According to r2SCAN+rVV10, methoxo(methyl)bis(methylcyclopentadienyl)hafnium adsorbed on a full inhibitor layer of ethanol (bound by EtOH → C2H5O* + ½ H2; 6.7 per nm²) on bare W(110) (1.48 nm² cell) (remark: not checked against measurements) has a molecular adsorption energy (negative if bound) of -0.71 eV.